Computed values

| compound | functional | remark | result |
|---|---|---|---|
| the reaction Ta(HI)N* → TaN* + HI* on N-terminated ε-TaN(10-11) | harmonic transition-state theory on optB88-vdW//rev-vdW-DF2 | the same calculation in rev-vdW-DF2 missed its lab check on barriers; the saddle is mainly another motion than the bond's breaking; further bonds break past the saddle | log₁₀ of the forward rate constant k_f (s⁻¹) at 200 °C 8.2; log₁₀ of the forward rate constant k_f (s⁻¹) at 300 °C 9.1; log₁₀ of the forward rate constant k_f (s⁻¹) at 400 °C 9.7; log10(k_rev/s⁻¹) at 300 °C, per site at unit coverages 6.3 |
| the reaction SiI2* → SiI* + I* on Cu(111) | harmonic transition-state theory on RPBE//rev-vdW-DF2 | no saddle was found on the path | log₁₀ of the forward rate constant k_f (s⁻¹) at 200 °C 13.0; log₁₀ of the forward rate constant k_f (s⁻¹) at 300 °C 13.1; log₁₀ of the forward rate constant k_f (s⁻¹) at 400 °C 13.1; log10(k_rev/s⁻¹) at 300 °C, per site at unit coverages 9.3; reactive sticking coefficient at 300 °C (log10) 0.0 |
| the reaction Ti(N(CH3)2)(NH)* → Ti(N(CH3)2)N* + H* on N/Ti-terminated TiN(100) | harmonic transition-state theory on RPBE//rev-vdW-DF2 | the barrier may be too low, as DFT didn't follow the whole path | log₁₀ of the forward rate constant k_f (s⁻¹) at 200 °C 2.9; log₁₀ of the forward rate constant k_f (s⁻¹) at 300 °C 4.6; log₁₀ of the forward rate constant k_f (s⁻¹) at 400 °C 5.8; log10(k_rev/s⁻¹) at 300 °C, per site at unit coverages 12.0 |
| reaction RuCp(CO)* → Ru(CO)* + (Cp)* on Ru(10-11) | harmonic transition-state theory on rev-vdW-DF2 | this method missed its lab check on barriers; DFT didn't follow the whole path | log₁₀ of the forward rate constant k_f (s⁻¹) at 200 °C 2.0; log₁₀ of the forward rate constant k_f (s⁻¹) at 300 °C 3.9; log₁₀ of the forward rate constant k_f (s⁻¹) at 400 °C 5.2; log10(k_rev/s⁻¹) at 300 °C, per site at unit coverages 1.7 |